Calculated properties

With DFT (PBEsol), we obtain for Chevrel phase LuMo₆S₈ an Allen–Dynes logarithmic average frequency of 4.4 meV, a defect-free London length λL of 166 nm, a superconducting coherence length in the clean limit of 89 nm, a superconducting gap variation over the Fermi surface of 58 % and a λ × mean-squared phonon energy of 322 meV².
Calculations on rhombohedral Ba3 O7 Sr4 in R3̄m with DFT (r2SCAN) yield a cell volume per atom of 18.9 Å^3/atom.
With hybrid DFT (HSE06), we obtain for monoclinic Mg4 O5 V1 in C2/m a highest magnetic moment on any atom of 2.19 μB, a saturation magnetization of 0.00 T and a min(E_non-FM) − EFM of -148 meV per magnetic atom.
Calculations on orthorhombic Cu1 Fe2 Ge2 in Pmma with DFT (r2SCAN) yield a highest magnetic moment on any atom of 2.37 μB, a saturation magnetization of 0.00 T, an unsigned degree of spin polarisation at EF of 0.00 % and a min(E_non-FM) − EFM of -34 meV per magnetic atom.
Calculations on tetragonal Ir3 Ti4 in I4/mmm (double counting: fixed, bands: pbesol, kelvin: 600) with PBEsol+DMFT at 600 K with a fixed double counting yield a spectral weight on magnetic ions normalised to the total at the poorer edge of the DMFT energy gap, assigned 0 if there is no gap or a broad band sets it of 0.00 %.
Calculations on the (110) facet of orthorhombic Ba1 S3 Sn1 in Pnma with DFT (r2SCAN) yield a γ_surf of 0.42 J/m².
With r2SCAN+rVV10, we obtain for triclinic Na2 S3 Sn2 in P1̄ (spin polarization neglected) an E_f of -0.84 eV/atom.
With diffusion Monte Carlo on cohesion (with LDA's fixed nodes, against r2SCAN), we obtain for tetragonal Al1 F1 O4 Sr3 in I4/mcm a diffusion Monte Carlo correction to the cohesive energy of -0.04 eV/atom.
With r2SCAN+rVV10, we obtain for hexagonal N1 Sc2 Sn1 in P6₃/mmc a density of 5.51 g cm⁻³, an energy of cohesion of 5.64 eV/atom and a Fermi-level density of states of 0.29 per eV per atom.
Calculations on trigonal F6 Mg2 Pb1 in P3̄1m with DFT (r2SCAN) yield an E_f of -3.39 eV/atom.
With r2SCAN+rVV10, we obtain for orthorhombic Cu1 In1 S1 Te1 in I2₁2₁2₁ a cell volume per atom of 25.1 Å^3/atom.
With DFT (r2SCAN), we obtain for hexagonal Mg1 Ni3 Si2 in P6₃/mmc a K0 of 136 GPa.
With DFT (r2SCAN), we obtain for monoclinic Ir1 O4 Sc1 in P2/c a modulus of rigidity (G) of 74 GPa and a tensile modulus of 198 GPa.
Calculations on Hf₂TlC MAX phase with DFT (r2SCAN) yield a cell volume per atom of 17.8 Å^3/atom.
Calculations on orthorhombic Ge1 Ir1 O4 in Cmmm with DFT (r2SCAN) yield a cell volume per atom of 10.1 Å^3/atom.
Calculations on cubic Nb6 Pd1 Pt1 in Pm3̄ with DFT (r2SCAN) yield an E_f of -0.31 eV/atom.